DFT results

LiTaO3 in Cmcm by WC (remark: doubtful: it includes the strain energy of another functional's geometry) => energy relative to the R3c phase 209.3 meV/atom
BiAlO3 in P4mm by GGA-PBE (remark: doubtful: it includes the strain energy of another functional's geometry) => energy relative to the R3c phase -5.66 meV/atom
ilmenite-type ZnGeO3 in R-3 by GGA-PBEsol => energy relative to the R3c phase -61.10 meV/atom
lithium niobate in Pnma by MS2 (remark: doubtful: it includes the strain energy of another functional's geometry) => energy relative to the R3c phase 75.93 meV/atom
TiRuO3 in Cc by RPBE (remark: doubtful: it includes the strain energy of another functional's geometry) => energy relative to the R3c phase -2.69 meV/atom